Simulation summary

Calculations on GdNiSn₄Ge₂ (R-3m) with DFT-PBEsol yield a DOS within ~0.2 eV of E_F of 0.470 states/eV per atom, a spin polarization near E_F of -25.35 % and a largest atomic spin magnetic moment of 6.743 Bohr magnetons.
Calculations on Fe₃SiTe₂ (P6₃/mmc) with DFT-HSE06 (remark: doubtful: it includes the strain energy of another functional's geometry) yield an enthalpy of formation of -0.1 eV/atom.
Calculations on chalcopyrite MgSiP₂ with DFT-PBEsol yield an enthalpy of formation of -0.4 eV/atom.
With MACE-MPA-0 (machine-learned potential), we obtain for Ca₄Cu₄TeSSe₄ (P-1) a lowest zone-centre optic mode frequency (negative when imaginary) of 32.80 cm-1.